First-principles data

rhombohedral Rh3PtSr2 (R-3m) / DFT (PBEsol) / calculated E_gap 0.00 eV
BaSi6N8O (Imm2), -1.2% biaxial strain in the (001) plane / BLYP+D3 / calculated E_gap 4.35 eV
beta-gallium(III) oxide / r2SCANh / calculated E_gap 3.94 eV; vs experiment: band gap 4.9 eV (direct)
Sn2GeSi (R3m), -1.5% biaxial strain in the (0001) plane / DFT-LDA / calculated E_gap 0.00 eV
tetragonal Zn2Ag2Y (I4/mmm), (110)-plane biaxial strain: +1.2% / DFT (PBEsol) / calculated E_gap 0.00 eV
tetragonal Al2PtNi (I-4m2) / HSEsol / calculated E_gap 0.00 eV
rhombohedral cesium germanium tribromide (R3m), with the lattice vectors of CsGeCl3 / HSE06 hybrid DFT (remark: doubtful: the cell's symmetry or starting geometry may have kept it from a lower structure) / calculated E_gap 0.99 eV
M'-type gadolinium tantalate, (001)-plane biaxial strain: +1% / DFT (PBEsol) / calculated E_gap 3.44 eV
cubic diamond (carbon), (110)-plane biaxial strain: -2.4% / MS0 / calculated E_gap 4.68 eV; vs experiment: C (diamond, Fd-3m): band gap 5.47 eV (undoped)
BaSnO3 (C2/m) / r2SCAN meta-GGA / calculated E_gap 2.81 eV; vs experiment: BaSnO3 (perovskite, Pm-3m): band gap 3.1 eV
zinc-blende aluminum arsenide (F-43m), uniaxially strained by -1.5% along [110] / RS-DDH / calculated E_gap 2.00 eV; vs experiment: unstrained AlAs (F-43m): band gap 2.17 eV (298 K)
orthorhombic copper antimony ditelluride (Pnma) / PBEsol+D3(BJ) / calculated E_gap 0.32 eV
tetragonal AlMg2CuTe4 (I-42m) / DD-RSH-CAM / calculated E_gap 2.88 eV
TlLaTe2 (R3m) / HSE06 hybrid DFT / calculated E_gap 1.52 eV
tetragonal Al2RhPtIr2 (P4mm) / PBEsol+DMFT / calculated E_gap 0.00 eV
rhombohedral SrB2HfO6 (R-3c) / HSE06 hybrid DFT / calculated E_gap 7.11 eV